Relaxed structures from a DFT study of an O vacancy near the interface of Hf0.5Zr0.5O2/SiO2 on Si(001)

They can include metastable forms and reference structures, such as a clean host or a free molecule. Learned potentials proposed many of the starting structures, and made any amorphous part.

A periodic cell (H4Hf17O129Si122Zr16, charge +1, net moment 1 μB), relaxed in r2SCAN:
288
Lattice="10.8885 0 0 0 10.8885 0 1.0861 -0.355 38.0228" pbc="T T T"
O 2.859 2.721 0.113
O 8.329 8.098 0.18
Si 4.036 3.848 0.278
Si 9.466 9.26 0.267
Si 1.601 1.72 0.406
Si 2.015 7.048 0.387
Si 4.116 9.381 0.42
Si 7.215 6.955 0.496
Si 7.519 1.791 0.568
Si 9.191 3.571 0.6
Si 0.251 8.145 1.549
Si 2.838 0.046 1.613
Si 5.681 2.776 1.647
Si 8.491 0.012 1.716
Si 3.039 5.455 1.721
Si 5.646 8.184 1.741
Si 0.114 2.756 1.845
Si 8.323 5.376 1.801
Si 4.281 1.374 2.978
Si 9.796 6.788 3.005
Si 1.542 9.528 3.004
Si 1.571 4.149 3.073
Si 4.356 6.796 3.131
Si 7.044 9.564 3.051
Si 9.796 1.289 3.193
Si 6.936 4.096 3.16
Si 5.641 0.023 4.389
Si 2.941 2.734 4.385
Si 8.361 2.7 4.444
Si 0.227 5.485 4.448
Si 2.926 8.184 4.39
Si 8.416 8.162 4.379
Si 5.659 5.462 4.541
Si 0.269 10.834 4.5
Si 1.619 1.369 5.8
Si 6.994 1.359 5.791
Si 4.265 4.078 5.814
Si 9.744 4.087 5.784
Si 1.582 6.842 5.792
Si 7.07 6.832 5.816
Si 4.297 9.539 5.772
Si 9.748 9.495 5.807
Si 8.375 -0.005 7.127
Si 0.226 2.726 7.145
Si 2.922 5.469 7.148
Si 2.966 0.014 7.173
Si 5.653 2.728 7.153
Si 8.407 5.446 7.178
Si 0.223 8.158 7.178
Si 5.675 8.189 7.15
Si 4.327 1.379 8.54
Si 9.73 1.358 8.495
Si 1.572 4.113 8.51
Si 7.017 4.079 8.521
Si 4.306 6.808 8.507
Si 1.585 9.529 8.522
Si 7.04 9.547 8.52
Si 9.762 6.804 8.553
Si 5.71 0.03 9.889
Si 11.073 -0.015 9.857
Si 8.37 2.704 9.882
Si 2.965 2.782 9.857
Si 5.658 5.444 9.879
Si 11.11 5.437 9.911
Si 2.966 8.178 9.881
Si 8.388 8.179 9.89
Si 1.572 1.39 11.114
Si 9.707 4.076 11.241
Si 1.598 6.815 11.245
Si 7.008 6.816 11.229
Si 4.369 9.543 11.219
Si 7.043 1.361 11.319
Si 4.326 4.102 11.294
Si 9.722 9.539 11.29
Si 2.978 0.088 12.433
Si 11.092 2.665 12.508
Si 2.978 5.508 12.637
Si 8.338 5.457 12.596
Si 5.716 8.192 12.636
Si 11.12 8.17 12.604
Si 8.353 -0.035 12.729
Si 5.688 2.735 12.687
Si 1.565 4.053 13.808
Si 1.681 9.599 13.776
Si 9.732 6.806 13.947
Si 4.298 1.311 13.963
Si 9.798 1.319 13.991
Si 4.295 6.926 14.036
Si 7.008 4.136 14.07
Si 7.029 9.478 14.185
Si 2.659 2.498 15.143
Si 10.922 5.191 15.124
Si 0.583 0.164 15.215
Si 8.716 2.976 15.224
Si 3.325 8.757 15.209
Si 5.12 10.396 15.261
Si 5.849 5.798 15.361
Si 8.262 7.833 15.493
O 1.579 1.382 15.648
O 9.823 4.098 15.745
O 7.075 6.768 15.867
H 0.753 5.861 16.233
O 8.115 2.216 16.554
O 3.096 3.195 16.552
O 11.304 10.244 16.646
H 5.378 -0.073 16.67
O 5.01 5.486 16.741
O 2.562 8.58 16.687
O 9.004 8.103 16.962
Si 1.429 9.349 17.561
O 6.453 3.714 17.884
Si 7.78 2.808 18.015
Si 2.541 3.375 18.056
O 1.034 4.04 18.055
Si 5.238 4.746 18.149
O 10.031 5.987 18.238
Si 9.873 7.599 18.233
O 11.341 8.274 18.297
O 9.162 3.526 18.511
O 3.789 4.221 18.712
Si 10.475 4.482 18.679
O 2.232 10.225 18.68
O 2.426 1.974 18.839
O 7.275 1.667 19.024
O 5.859 5.711 19.308
Si 2.054 0.635 19.643
O 9.114 8.04 19.65
O 6.28 10.223 19.927
O 11.348 0.636 19.996
O 8.833 0.004 20.142
Si 7.303 0.586 20.194
O 10.738 4.506 20.284
Si 6.321 5.45 20.831
Si 10.165 0.267 20.983
O 2.877 0.588 21.031
O 7.833 4.941 21.151
Si 9.14 8.418 21.205
Hf 5.795 9.013 21.368
O 5.281 4.372 21.495
O 6.291 6.938 21.502
O 10.313 9.554 21.617
O 7.089 1.18 21.669
O 3.145 5.86 21.703
Zr 9.753 5.009 21.842
O 3.97 8.367 21.817
O 7.787 8.891 22.001
O 9.467 7.058 22.09
Si 3.871 4.506 22.245
O 1.399 7.78 22.178
O 10.151 1.206 22.262
O 2.882 3.228 22.264
Si 2.904 7.301 22.391
O 5.159 10.489 22.646
Hf 3.183 1.158 22.91
O 11.289 4.888 23.146
Zr 7.551 6.871 23.375
Zr 0.677 9.215 23.387
O 2.43 10.054 23.457
Hf 6.521 0.985 23.584
O 4.915 2.125 23.627
O 1.449 1.852 23.715
O 6.453 5.238 23.806
O 3.807 4.783 23.881
O 8.844 5.046 23.878
O 8.354 2.213 23.974
O 3.261 7.371 24.063
O 5.827 7.772 24.083
Hf 10.332 1.662 24.22
Hf 1.861 3.883 24.201
Zr 4.374 9.356 24.277
O 10.554 10.632 24.687
O 11.419 7.838 24.793
Zr 10.404 5.971 24.929
O 8.723 7.499 24.88
O 6.285 10.228 24.856
Zr 7.427 3.758 25.004
Hf 5.006 6.049 25.029
O 3.758 0.438 25.103
O 10.964 3.338 25.316
O 1.446 5.57 25.491
O 6.582 1.754 25.606
O 2.669 3.102 25.887
O 5.549 4.156 25.89
Zr 4.554 2.239 26.077
Hf 2.156 7.41 26.105
O 3.7 8.863 26.15
O 6.694 6.305 26.357
O 3.76 6.149 26.594
O 8.642 9.707 26.567
Zr 6.815 -0.231 26.776
O 1.344 0.847 26.787
O 9.857 1.548 26.847
O 9.774 6.007 26.757
Hf 10.49 10.485 26.839
O 7.994 3.788 26.904
Hf 8.26 7.614 26.909
O 1.191 9.164 26.936
Zr 3.006 10.617 27.056
Hf 0.989 2.794 27.199
O 4.94 0.561 27.464
O 6.536 8.778 27.647
Zr 6.454 4.865 27.886
O 5.036 3.228 28.13
O 1.856 6.961 28.128
O 9.863 7.913 28.228
O 7.421 1.043 28.256
O 10.412 3.941 28.267
Hf 8.889 2.515 28.375
O 2.339 3.807 28.37
Zr 3.259 5.6 28.594
O 7.948 6.135 28.618
Hf 9.885 5.849 28.918
O 5.189 6.3 28.922
O 10.541 10.418 28.89
O 2.681 9.757 28.995
Zr 11.618 8.553 29.08
Zr 5.714 1.694 29.297
O 0.96 1.882 29.339
O 7.3 3.431 29.423
Hf 5.79 8.266 29.472
O 5.474 10.408 29.834
O 3.755 1.45 29.893
O 11.094 6.9 30.218
O 9.292 1.925 30.292
Hf 2.399 2.931 30.259
O 2.979 5.046 30.466
O 7.38 8.132 30.48
Hf 3.624 10.333 30.607
Zr 10.872 0.542 30.655
O 9.522 4.696 30.812
O 4.365 8.393 30.915
O 11.65 9.373 30.982
O 5.809 2.54 31.289
Zr 7.901 3.26 31.459
O 1.98 0.856 31.643
O 1.031 3.667 31.649
Si 10.57 4.481 32.021
Si 7.712 8.376 32.044
O 7.065 4.959 32.141
O 3.457 3.303 32.176
O 2.377 7.183 32.335
O 9.161 7.788 32.311
Hf 11.151 7.837 32.252
O 9.884 0.187 32.373
O 7.506 9.939 32.363
Si 4.827 2.573 32.595
Zr 2.502 5.143 32.575
O 7.752 1.694 32.653
O 11.224 5.773 32.721
O 3.191 9.813 32.733
O 4.292 1.064 32.935
O 6.48 7.602 32.868
Si 8.396 0.26 32.999
O 4.723 5.93 33.039
Hf 4.046 7.926 33.03
Si 2.758 0.463 33.05
O 9.757 3.56 33.116
Si 6.371 5.94 33.193
O 5.438 3.299 33.917
O 11.18 8.724 34.015
O 1.936 0.767 34.367
O 2.44 5.201 34.524
O 8.23 0.077 34.612
O 7.191 5.823 34.592
Si 9.98 3.425 34.788
O 3.406 7.62 34.881
O 11.506 2.863 35.118
O 8.772 2.509 35.305
O 9.646 4.906 35.326
O 9.254 7.461 35.322
O 3.481 2.534 35.381
Si 1.956 1.939 35.509
Si 5.106 2.797 35.459
Si 2.44 6.467 35.542
Si 10.744 8.144 35.455
Si 7.801 1.246 35.647
O 6.189 1.57 35.607
Si 8.494 6.048 35.558
O 11.817 6.983 35.802
O 5.433 3.816 36.687
O 10.808 9.229 36.686
O 1.872 1.256 36.972
O 2.873 5.904 36.997
O 8.172 0.789 37.136
O 7.887 5.971 37.059
H 5.851 9.597 37.23
H 10.75 3.634 37.284
O 4.118 7.892 37.958

A periodic cell (H4Hf17O129Si122Zr16, charge +1, net moment 1 μB), relaxed in r2SCAN:
288
Lattice="10.8885 0 0 0 10.8885 0 1.0861 -0.355 38.0228" pbc="T T T"
O 2.859 2.749 0.162
O 8.324 8.129 0.215
Si 9.471 9.28 0.248
Si 4.041 3.87 0.273
Si 1.599 1.745 0.404
Si 2.017 7.058 0.364
Si 4.115 9.404 0.41
Si 7.214 6.976 0.481
Si 7.521 1.81 0.552
Si 9.194 3.593 0.591
Si 0.251 8.157 1.543
Si 2.836 0.066 1.614
Si 8.491 0.033 1.712
Si 5.684 2.792 1.651
Si 3.037 5.475 1.725
Si 5.643 8.204 1.737
Si 8.32 5.392 1.798
Si 0.106 2.775 1.851
Si 4.278 1.393 2.971
Si 9.792 6.806 2.992
Si 1.535 9.545 2.994
Si 7.041 9.583 3.038
Si 1.566 4.168 3.064
Si 4.348 6.82 3.125
Si 9.787 1.309 3.191
Si 6.932 4.116 3.155
Si 5.635 0.039 4.386
Si 2.933 2.75 4.383
Si 8.352 2.719 4.448
Si 0.217 5.499 4.445
Si 2.915 8.204 4.393
Si 8.408 8.177 4.374
Si 0.259 -0.04 4.497
Si 5.647 5.479 4.537
Si 1.606 1.384 5.791
Si 6.982 1.374 5.785
Si 4.253 4.095 5.805
Si 9.734 4.104 5.78
Si 7.058 6.848 5.806
Si 1.57 6.856 5.784
Si 9.736 9.51 5.798
Si 4.287 9.558 5.765
Si 8.361 0.007 7.128
Si 0.213 2.739 7.146
Si 2.909 5.482 7.148
Si 5.66 8.202 7.149
Si 2.95 0.029 7.172
Si 5.636 2.741 7.151
Si 8.39 5.461 7.176
Si 0.204 8.17 7.175
Si 4.31 1.393 8.534
Si 9.713 1.372 8.487
Si 1.557 4.127 8.504
Si 6.995 4.095 8.51
Si 4.292 6.822 8.503
Si 9.739 6.821 8.547
Si 1.567 9.54 8.509
Si 7.023 9.558 8.516
Si 5.686 0.036 9.889
Si 11.051 -0.011 9.85
Si 8.341 2.717 9.875
Si 2.949 2.796 9.859
Si 5.642 5.458 9.884
Si 11.091 5.455 9.904
Si 2.945 8.191 9.878
Si 8.36 8.186 9.9
Si 1.557 1.389 11.092
Si 9.675 4.098 11.214
Si 1.576 6.832 11.236
Si 6.979 6.829 11.246
Si 4.346 9.547 11.217
Si 7.016 1.369 11.306
Si 4.308 4.119 11.294
Si 9.699 9.546 11.286
Si 2.955 0.094 12.438
Si 11.056 2.668 12.46
Si 2.953 5.53 12.636
Si 8.325 5.469 12.61
Si 11.099 8.18 12.609
Si 8.318 -0.032 12.721
Si 5.666 2.741 12.686
Si 5.669 8.197 12.666
Si 1.519 4.055 13.74
Si 1.654 9.614 13.778
Si 9.775 1.334 13.939
Si 4.269 1.324 13.96
Si 9.721 6.822 13.961
Si 6.991 4.133 14.06
Si 4.229 6.946 14.078
Si 6.993 9.494 14.187
Si 2.607 2.527 15.106
Si 10.926 5.19 15.113
Si 0.534 0.189 15.203
Si 8.711 2.968 15.215
Si 3.263 8.807 15.28
Si 5.092 10.425 15.281
Si 5.817 5.783 15.353
Si 8.231 7.85 15.502
O 1.548 1.395 15.624
O 9.829 4.085 15.691
O 7.041 6.773 15.781
H 0.826 5.818 16.194
O 3.03 3.333 16.443
O 8.16 2.167 16.521
O 11.167 10.253 16.593
H 5.377 -0.024 16.676
O 2.485 8.716 16.744
O 5.052 5.459 16.75
O 8.898 8.094 16.98
Si 1.251 9.392 17.598
O 6.439 3.581 17.802
Si 7.802 2.724 18.007
Si 2.554 3.379 17.998
O 10.011 5.908 18.015
O 1.028 3.979 18.09
Si 5.277 4.657 18.135
Si 9.776 7.499 18.229
O 11.217 8.23 18.233
O 9.166 3.483 18.494
O 2.63 1.898 18.603
O 3.797 4.214 18.66
Si 10.458 4.48 18.668
O 1.871 10.301 18.77
O 7.328 1.543 18.968
O 5.942 5.549 19.307
Si 1.998 0.804 19.611
O 9.002 7.74 19.652
O 11.442 1.374 20.038
O 6.672 10.103 20.014
O 10.682 4.697 20.247
Si 7.509 0.606 20.27
O 9.106 0.41 20.438
Si 6.361 5.203 20.836
O 2.929 0.608 20.915
O 7.805 4.539 21.123
Si 10.247 1.366 21.156
Si 9.226 8.006 21.246
Hf 6.009 8.824 21.333
O 5.261 4.173 21.468
O 6.361 6.684 21.509
O 7.016 1.284 21.648
O 10.38 9.018 21.553
O 3.238 5.776 21.716
Zr 9.69 4.333 21.853
O 4.144 8.259 21.926
O 9.373 6.603 22.105
O 7.873 8.584 22.06
O 2.845 3.158 22.229
Si 3.88 4.387 22.246
O 1.535 7.716 22.196
O 10.792 0.444 22.442
Si 3.005 7.212 22.412
O 5.416 10.299 22.599
Hf 3.161 1.065 22.817
Zr 11.547 9.293 23.134
O 11.265 4.692 23.15
Zr 7.606 6.653 23.343
O 2.559 10.005 23.291
Hf 6.602 0.881 23.54
O 4.916 1.966 23.614
O 1.587 1.792 23.796
O 6.463 5.029 23.843
O 8.475 2.036 23.949
O 3.847 4.609 23.903
O 8.862 4.889 23.954
O 3.346 7.222 24.082
O 5.886 7.633 24.08
Zr 4.439 9.216 24.148
Hf 10.456 1.498 24.169
Hf 1.853 3.813 24.22
Zr 10.453 6.044 24.727
O 11.487 7.859 24.693
O 8.741 7.473 24.816
O 10.685 10.557 24.85
O 6.259 10.175 24.909
Zr 7.531 3.646 25.05
Hf 5.049 5.951 25.018
O 3.727 0.333 25.098
O 11.039 3.116 25.362
O 1.422 5.502 25.435
O 6.64 1.701 25.541
Zr 4.575 2.223 25.768
O 2.733 3.008 25.961
O 5.608 4.042 25.977
Hf 2.158 7.329 26.042
O 3.726 8.768 26.072
O 6.733 6.276 26.351
O 9.831 6.01 26.625
O 3.78 6.055 26.558
O 8.627 9.743 26.567
Hf 8.327 7.585 26.815
Zr 6.824 10.633 26.793
O 1.464 0.767 26.929
O 1.302 9.111 26.941
Hf 10.53 10.38 26.895
O 9.932 1.44 27.049
O 8.027 3.752 26.957
Zr 3.046 10.474 26.953
Hf 0.97 2.71 27.231
O 4.755 0.878 27.383
O 6.529 8.789 27.613
Zr 6.527 4.926 27.936
O 1.878 6.84 28.092
O 10.001 7.957 28.067
O 7.308 1.13 28.226
O 10.417 3.913 28.255
Hf 8.902 2.491 28.428
O 2.277 3.761 28.395
O 4.932 3.651 28.49
Zr 3.381 5.477 28.547
O 8.073 6.176 28.584
Hf 10.003 5.864 28.782
O 5.24 6.401 28.913
O 2.808 9.686 28.946
O 10.633 10.336 28.965
Zr 0.866 8.506 29.062
Zr 5.637 1.875 29.259
O 0.937 1.868 29.427
O 7.328 3.46 29.457
Hf 5.802 8.329 29.454
O 5.437 10.463 29.714
O 3.754 1.491 29.951
O 11.077 6.937 30.195
O 9.278 1.87 30.333
Hf 2.383 2.956 30.281
O 2.926 5.099 30.449
O 7.41 8.195 30.448
Hf 3.634 10.352 30.587
Zr 10.913 0.497 30.683
O 9.573 4.672 30.796
O 4.442 8.464 30.972
O 0.952 9.362 30.986
O 5.865 2.516 31.319
Zr 7.948 3.255 31.466
O 2.005 0.87 31.686
O 1.07 3.679 31.724
Si 10.6 4.509 32.021
Si 7.733 8.418 32.013
O 7.101 4.961 32.146
O 3.521 3.365 32.151
Hf 11.184 7.866 32.219
O 2.418 7.221 32.342
O 9.195 7.867 32.296
O 9.904 0.121 32.398
O 7.484 9.971 32.373
Zr 2.537 5.182 32.547
Si 4.861 2.605 32.598
O 7.819 1.723 32.724
O 11.245 5.817 32.702
O 6.529 7.614 32.85
O 3.255 9.847 32.778
Si 8.417 0.258 33.01
O 4.309 1.127 33.006
O 4.757 5.958 33.042
Hf 4.087 7.961 33.028
Si 2.796 0.484 33.075
O 9.785 3.603 33.139
Si 6.405 5.96 33.173
O 5.461 3.341 33.93
O 11.227 8.723 34.014
O 1.962 0.784 34.394
O 2.449 5.219 34.517
O 8.25 0.069 34.633
O 7.215 5.844 34.589
Si 10.004 3.447 34.792
O 3.439 7.639 34.901
O 11.527 2.89 35.147
O 8.815 2.516 35.337
O 9.284 7.475 35.337
O 3.502 2.562 35.424
O 9.664 4.918 35.365
Si 10.779 8.151 35.441
Si 1.975 1.967 35.511
Si 5.127 2.823 35.45
Si 8.513 6.066 35.546
Si 2.466 6.482 35.524
Si 7.822 1.26 35.634
O 6.213 1.6 35.62
O 11.85 7.007 35.845
O 5.448 3.832 36.702
O 10.815 9.245 36.683
O 1.878 1.284 36.985
O 2.898 5.905 36.991
O 8.168 0.799 37.141
O 7.892 6 37.054
H 5.848 9.622 37.223
H 10.776 3.671 37.292
O 4.114 7.915 37.974

A periodic cell (H4Hf17O129Si122Zr16, charge +1, net moment 1 μB), relaxed in r2SCAN:
288
Lattice="10.8885 0 0 0 10.8885 0 1.0861 -0.355 38.0228" pbc="T T T"
O 2.865 2.719 0.117
O 8.334 8.098 0.193
Si 4.035 3.853 0.294
Si 9.464 9.267 0.288
Si 1.599 1.729 0.406
Si 2.011 7.048 0.393
Si 4.117 9.378 0.429
Si 7.21 6.964 0.508
Si 7.513 1.795 0.578
Si 9.187 3.567 0.611
Si 2.83 0.042 1.611
Si 0.248 8.139 1.557
Si 8.478 0.01 1.727
Si 5.675 2.771 1.66
Si 3.028 5.449 1.73
Si 8.314 5.371 1.803
Si 5.641 8.181 1.756
Si 0.11 2.748 1.853
Si 4.277 1.359 2.981
Si 9.793 6.774 3.007
Si 1.542 9.517 3.007
Si 1.568 4.135 3.081
Si 4.353 6.782 3.137
Si 7.041 9.552 3.063
Si 9.794 1.275 3.199
Si 6.936 4.084 3.167
Si 5.632 0.004 4.394
Si 2.936 2.713 4.388
Si 8.357 2.681 4.448
Si 8.412 8.14 4.382
Si 2.921 8.165 4.394
Si 5.652 5.441 4.546
Si 0.219 5.464 4.451
Si 0.263 10.812 4.503
Si 1.616 1.341 5.801
Si 6.992 1.332 5.792
Si 4.262 4.049 5.815
Si 9.742 4.06 5.787
Si 1.579 6.815 5.792
Si 7.068 6.805 5.818
Si 4.294 9.512 5.776
Si 9.747 9.466 5.808
Si 8.369 -0.04 7.125
Si 0.221 2.691 7.145
Si 2.916 5.434 7.147
Si 2.959 -0.019 7.174
Si 5.648 2.693 7.153
Si 8.4 5.413 7.178
Si 0.217 8.123 7.178
Si 5.669 8.155 7.151
Si 4.327 1.337 8.538
Si 9.728 1.316 8.49
Si 7.014 4.038 8.518
Si 1.571 4.072 8.508
Si 4.304 6.766 8.504
Si 1.582 9.488 8.519
Si 7.038 9.506 8.519
Si 9.759 6.763 8.551
Si 11.066 -0.064 9.851
Si 5.704 -0.019 9.887
Si 2.962 2.734 9.852
Si 8.362 2.655 9.874
Si 5.653 5.396 9.875
Si 11.104 5.39 9.907
Si 2.961 8.13 9.874
Si 8.381 8.131 9.888
Si 1.573 1.333 11.102
Si 9.702 4.019 11.229
Si 1.596 6.764 11.237
Si 7.006 6.761 11.227
Si 4.366 9.485 11.213
Si 7.042 1.307 11.313
Si 4.326 4.046 11.289
Si 9.717 9.485 11.285
Si 2.973 0.025 12.424
Si 11.086 2.6 12.489
Si 2.972 5.448 12.624
Si 8.333 5.389 12.588
Si 5.707 8.128 12.633
Si 11.115 8.113 12.595
Si 8.346 -0.095 12.723
Si 5.684 2.672 12.683
Si 1.56 3.984 13.782
Si 1.68 9.535 13.768
Si 9.734 6.733 13.928
Si 4.296 1.239 13.953
Si 9.805 1.249 13.976
Si 4.289 6.849 14.031
Si 7.011 4.062 14.068
Si 7.02 9.415 14.177
Si 2.657 2.433 15.116
Si 10.928 5.12 15.108
Si 0.588 0.099 15.213
Si 8.728 2.899 15.214
Si 3.311 8.672 15.202
Si 5.106 10.321 15.261
Si 5.845 5.717 15.356
Si 8.255 7.758 15.457
O 1.579 1.322 15.644
O 9.833 4.023 15.731
O 7.066 6.7 15.838
H 0.784 5.781 16.204
O 8.152 2.118 16.543
O 3.109 3.157 16.507
O 11.306 10.174 16.643
H 5.365 -0.141 16.668
O 2.52 8.459 16.663
O 5.035 5.405 16.753
O 9.007 8.007 16.92
Si 1.403 9.24 17.547
O 6.479 3.602 17.853
Si 7.811 2.703 18.005
Si 2.57 3.284 18.021
O 1.061 3.93 18.063
Si 5.274 4.636 18.145
O 10.069 5.853 18.133
Si 9.849 7.453 18.184
O 11.288 8.195 18.297
O 9.188 3.414 18.52
O 2.467 1.846 18.738
O 3.824 4.104 18.702
Si 10.499 4.382 18.674
O 2.241 10.092 18.665
O 7.295 1.56 19.012
O 5.911 5.573 19.316
Si 2.082 0.539 19.575
O 9.011 7.756 19.585
O 11.373 0.555 19.935
O 6.326 10.13 19.964
O 8.876 -0.088 20.117
Si 7.356 0.494 20.192
O 10.748 4.455 20.277
Si 6.365 5.321 20.843
Si 10.266 -0.086 20.872
O 2.905 0.548 20.967
Si 9.181 8.107 21.138
O 7.84 4.751 21.204
O 10.435 9.176 21.291
Hf 5.884 8.903 21.4
O 5.275 4.3 21.516
O 6.334 6.823 21.491
O 7.181 1.112 21.666
O 3.181 5.87 21.734
Zr 9.768 4.607 21.916
O 4.025 8.359 21.921
O 7.888 8.743 21.956
O 9.455 6.825 22.117
O 2.869 3.231 22.234
Si 3.871 4.493 22.255
O 1.436 7.81 22.269
O 10.443 0.42 22.391
Si 2.92 7.295 22.447
O 5.257 10.441 22.64
Hf 3.165 1.144 22.831
O 11.356 5.03 23.177
Zr 7.613 6.783 23.346
Zr 11.519 9.363 23.299
O 2.441 10.078 23.386
Hf 6.573 0.949 23.567
O 4.922 2.082 23.609
O 1.497 1.855 23.669
O 6.472 5.176 23.831
O 8.382 2.147 23.937
O 3.817 4.725 23.905
O 8.872 5.041 23.984
O 5.864 7.765 24.015
Hf 10.365 1.67 24.065
O 3.309 7.33 24.108
Hf 1.809 3.898 24.187
Zr 4.4 9.325 24.212
O 10.682 -0.18 24.832
Zr 10.443 6.142 24.829
O 8.728 7.601 24.829
O 11.469 7.971 24.786
O 6.265 10.253 24.907
Zr 7.501 3.755 25.041
Hf 5.034 6.057 25.008
O 3.716 0.429 25.077
O 10.987 3.224 25.296
O 1.41 5.583 25.531
O 6.608 1.783 25.566
Zr 4.556 2.32 25.784
O 2.691 3.083 25.896
O 5.585 4.144 25.924
Hf 2.171 7.404 26.118
O 3.729 8.874 26.126
O 6.714 6.382 26.333
O 3.795 6.149 26.567
O 8.629 9.856 26.584
O 9.78 6.103 26.684
Zr 6.817 -0.156 26.816
O 1.465 0.885 26.924
O 8.001 3.848 26.942
Hf 8.3 7.697 26.855
Hf 10.532 10.526 26.889
O 1.283 9.215 26.968
Zr 3.02 10.573 27.016
O 9.929 1.572 27.06
Hf 0.933 2.826 27.217
O 4.736 0.956 27.379
O 6.532 8.876 27.619
Zr 6.507 5.022 27.927
O 1.923 6.966 28.138
O 9.956 8.026 28.124
O 7.303 1.226 28.229
O 10.395 4.023 28.256
O 4.923 3.719 28.428
O 2.272 3.827 28.37
Hf 8.887 2.598 28.455
Zr 3.373 5.545 28.573
O 8.008 6.283 28.603
Hf 9.938 5.95 28.855
O 5.224 6.473 28.918
O 10.604 10.434 28.95
O 2.765 9.818 28.985
Zr 11.707 8.597 29.093
Zr 5.626 1.973 29.266
O 0.894 1.962 29.405
O 7.304 3.562 29.455
Hf 5.791 8.4 29.469
O 5.441 10.547 29.699
O 3.74 1.582 29.929
O 11.073 6.995 30.206
O 9.25 1.964 30.339
Hf 2.347 3.021 30.28
O 2.922 5.138 30.446
O 7.389 8.248 30.465
Hf 3.658 10.449 30.612
Zr 10.883 0.577 30.691
O 9.539 4.762 30.802
O 4.432 8.549 30.966
O 11.745 9.435 31
O 5.828 2.61 31.307
Zr 7.913 3.331 31.498
O 1.974 0.939 31.659
O 1.032 3.752 31.709
Si 10.565 4.577 32.033
Si 7.706 8.473 32.035
O 7.068 5.037 32.148
O 3.476 3.414 32.159
O 2.393 7.277 32.331
O 9.166 7.915 32.303
Hf 11.154 7.932 32.265
O 9.868 0.208 32.388
O 7.46 10.031 32.362
Si 4.825 2.662 32.599
Zr 2.508 5.238 32.571
O 7.764 1.775 32.705
O 11.216 5.878 32.718
O 3.199 9.899 32.758
O 4.281 1.155 32.927
O 6.495 7.678 32.866
Si 8.381 0.321 33.013
O 4.726 6.018 33.04
Si 2.753 0.541 33.061
O 9.744 3.654 33.128
Hf 4.049 8.017 33.054
Si 6.374 6.023 33.195
O 5.432 3.372 33.931
O 11.187 8.784 34.041
O 1.925 0.837 34.373
O 2.433 5.264 34.516
O 8.225 0.116 34.624
O 7.184 5.894 34.597
Si 9.974 3.485 34.801
O 3.401 7.679 34.9
O 11.503 2.93 35.126
O 8.779 2.551 35.315
O 9.636 4.96 35.35
O 9.251 7.513 35.332
O 3.477 2.594 35.39
Si 1.95 2.003 35.519
Si 5.104 2.85 35.467
Si 10.743 8.191 35.473
O 6.187 1.621 35.601
Si 8.484 6.104 35.569
Si 2.437 6.517 35.55
Si 7.798 1.291 35.651
O 11.815 7.029 35.817
O 5.432 3.848 36.71
O 10.802 9.263 36.714
O 1.865 1.3 36.973
O 2.867 5.922 36.994
O 8.16 0.82 37.138
O 7.868 6.011 37.063
H 5.857 9.589 37.239
H 10.744 3.626 37.294
O 4.122 7.886 37.97
